Simulation summary

## diamond cubic elemental silicon, technetium at an interstitial site, most stable geometry for each charge state
HSE06 hybrid DFT results
principal value of the isotropic elastic dipole tensor, P, for q = +1 and EF = E_VBM (positive = expansive): 1.2 eV